[LAK] cubic In4SbP3 [No. 221]: density of states within about 0.2 eV of the Fermi level = 0.564 states/eV per atom
[WC] hexagonal NbPt3 [No. 194], using the NbIr3 cell parameters: density of states within about 0.2 eV of the Fermi level = 0.656 states/eV per atom
[HSE06] tetragonal VIr2Zn [No. 123], -1% biaxial strain parallel to (001): density of states within about 0.2 eV of the Fermi level = 0.504 states/eV per atom, mean Fermi velocity = 6.271 10⁵ m/s, energy relative to the unstrained cell = 2.840 meV/atom, mean in-plane stress, positive in tension = -2.959 GPa
[r2SCAN] Cu2SnGeTe4 [Fmm2], on the lattice of Na2SnGeTe4: density of states within about 0.2 eV of the Fermi level = 0.219 states/eV per atom
[r2SCAN] orthorhombic Sc2Ru2Al [No. 71], +1.6% (001) biaxial strain, out-of-plane dimension fixed: density of states within about 0.2 eV of the Fermi level = 0.617 states/eV per atom, energy relative to the unstrained cell = 9.455 meV/atom, mean in-plane stress, positive in tension = 5.212 GPa
[LDA] tetragonal Ta2Se [No. 129], +3% biaxial strain parallel to (001): density of states within about 0.2 eV of the Fermi level = 0.477 states/eV per atom, energy relative to the unstrained cell = 34.88 meV/atom, mean in-plane stress, positive in tension = 10.51 GPa
[mBEEF] cubic ScZrRuZn [No. 216]: density of states within about 0.2 eV of the Fermi level = 0.674 states/eV per atom
[r2SCAN] monoclinic Ir3Ni2 [No. 12]: density of states within about 0.2 eV of the Fermi level = 1.024 states/eV per atom
[r2SCAN+SOC] cubic TiTaMnNi [No. 216], +0.5% biaxial strain parallel to (001): density of states within about 0.2 eV of the Fermi level = 1.080 states/eV per atom, mean Fermi velocity = 2.746 10⁵ m/s, energy relative to the unstrained cell = 0.560 meV/atom, mean in-plane stress, positive in tension = 1.289 GPa
[r2SCAN+SOC] Nb3In [Pm-3n], +0.5% biaxial strain in the (110) plane: density of states within about 0.2 eV of the Fermi level = 1.446 states/eV per atom, energy relative to the unstrained cell = -0.053 meV/atom, mean in-plane stress, positive in tension = -0.158 GPa
[optB88-vdW] monoclinic HfZrS2Te2 [No. 8]: density of states within about 0.2 eV of the Fermi level = 0.114 states/eV per atom
[MN15-L] orthorhombic La2Sc3P4As [No. 44], +2.4% (010) biaxial strain, out-of-plane dimension fixed: density of states within about 0.2 eV of the Fermi level = 0.065 states/eV per atom
[vdW-DF] orthorhombic NiAu2CuSn2 [No. 71], at 16 GPa: density of states within about 0.2 eV of the Fermi level = 0.403 states/eV per atom
[r2SCAN] cubic NbTa2Mo [No. 216]: density of states within about 0.2 eV of the Fermi level = 1.056 states/eV per atom, mean Fermi velocity = 6.050 10⁵ m/s, Drude plasma energy (mean over directions) = 8.359 eV, resistivity times mean free path, ρλ (mean over directions) = 5.031 10⁻¹⁶ Ω m²
[HSE06] hexagonal ZrNbC [No. 189], using the ZrWC cell parameters: density of states within about 0.2 eV of the Fermi level = 0.534 states/eV per atom
[optB88-vdW] rhombohedral Sc2Co3Ga [No. 166], -0.5% uniaxial deformation along [1-100]: density of states within about 0.2 eV of the Fermi level = 1.186 states/eV per atom
[r2SCAN+SOC] orthorhombic La3BiAs2 [No. 71]: density of states within about 0.2 eV of the Fermi level = 0.118 states/eV per atom
[PBEsol] monoclinic SrZn2Ge2 [No. 12]: density of states within about 0.2 eV of the Fermi level = 0.154 states/eV per atom, resistivity times mean free path, ρλ (mean over directions) = 60.40 10⁻¹⁶ Ω m²
[HSE06] tetragonal Al2Pd3Zn [No. 123]: density of states within about 0.2 eV of the Fermi level = 0.277 states/eV per atom, shear modulus (Hill average) = 58.34 GPa, Young's modulus (Hill average) = 155.6 GPa, elastic constant C11 = 195.8 GPa, elastic constant C12 = 142.5 GPa, elastic constant C13 = 128.4 GPa
[MGGAC] tetragonal KBaAgVSe4 [No. 82]: density of states within about 0.2 eV of the Fermi level = 0.144 states/eV per atom, spin polarisation near the Fermi level = 97.72 %, largest spin moment on one atom = 1.239 μB
[PBEsol+SOC] monoclinic YVCu2Te4 [No. 10]: density of states within about 0.2 eV of the Fermi level = 0.552 states/eV per atom, largest spin moment on one atom = 2.204 μB, largest orbital moment on one atom, in size = 0.044 μB
[PBEsol] orthorhombic Ti3Co [No. 71], shear strain of +4.5% between the [100] and [001] directions: density of states within about 0.2 eV of the Fermi level = 1.195 states/eV per atom, mean Fermi velocity = 2.400 10⁵ m/s, energy relative to the unstrained cell = 6.062 meV/atom, shear stress = 2.991 GPa
[r2SCAN] trigonal CaCd5As4 [No. 164], using the CaMg5As4 cell parameters: density of states within about 0.2 eV of the Fermi level = 0.073 states/eV per atom
[PBEsol] WPt2Cu [P4/mmm], +1.5% biaxial strain in the (100) plane: density of states within about 0.2 eV of the Fermi level = 0.471 states/eV per atom, mean Fermi velocity = 5.510 10⁵ m/s, energy relative to the unstrained cell = 8.931 meV/atom, mean in-plane stress, positive in tension = 6.685 GPa